{"compound": "V₂Te", "space_group": "P4/nmm", "system": "neutral vanadium monovacancy (v(V)), 2c position, (x, y, z) = (0.25, 0.25, 0.81), vanadium-rich environment", "method": "r2SCAN+rVV10", "defect formation energy [eV]": 1.82}
{"compound": "SrMg₂Au", "space_group": "Cmcm", "system": "neutral Au monovacancy (VAu), Au-rich chemical potentials", "method": "DFT-r2SCAN", "defect formation energy [eV]": 2.33}
{"compound": "α-zinc thioaluminate", "system": "neutral S monovacancy (VS), S-rich chemical potentials", "method": "DFT-r2SCAN", "defect formation energy [eV]": 4.02}
{"compound": "Mg2SnGeN4", "space_group": "Pmn21", "system": "neutral Sn vacancy, Sn-rich", "method": "DFT-r2SCAN", "remark": "ends as N on Sn's site beside a vacancy of N", "defect formation energy [eV]": 6.82}
{"compound": "FeCo₇", "space_group": "Fm3̄m", "system": "neutral Co monovacancy (VCo), Wyckoff position 24d at (0, 0.25, 0.25), in the Co-rich limit", "method": "DFT-r2SCAN", "defect formation energy [eV]": 1.83}
{"compound": "Ag₂HgGeS₄", "space_group": "Pc", "system": "neutral Ag monovacancy (VAg), 2a site (0.23, 0.32, 0.75), Ag-rich conditions", "method": "DFT-r2SCAN", "defect formation energy [eV]": 0.94}
{"compound": "cavoite (CaV₃O₇)", "system": "neutral O monovacancy (v(O)), 4c position, (x, y, z) = (0.44, 0.25, 0.69), oxygen-rich environment", "method": "r2SCAN+U", "defect formation energy [eV]": 4.49}
{"compound": "β-zirconium nitride chloride", "system": "neutral Cl monovacancy (VCl), Cl-rich chemical potentials", "method": "r2SCAN+rVV10", "defect formation energy [eV]": 4.04}
{"compound": "BaIr₄Sn₆", "space_group": "I4̄2m", "system": "neutral Ir monovacancy (VIr), Ir-rich chemical potentials", "method": "DFT-r2SCAN", "defect formation energy [eV]": 1.76}
{"compound": "LiMnSc₄S₈", "space_group": "Cm", "system": "neutral S monovacancy (VS), 2a site (0.63, 0, 0.88), S-rich conditions", "method": "DFT-r2SCAN", "defect formation energy [eV]": 0.85}
{"compound": "Nb12O29", "space_group": "C2/m", "system": "neutral Nb vacancy, site 4i at 0.07 0 0.6, Nb-rich", "method": "DFT-r2SCAN", "defect formation energy [eV]": 3.38}
{"compound": "Sr2Nb2O7", "space_group": "Cmc21", "system": "neutral O vacancy, site 4a at 0 0.3 0.21, O-rich", "method": "DFT-r2SCAN", "defect formation energy [eV]": 5.82}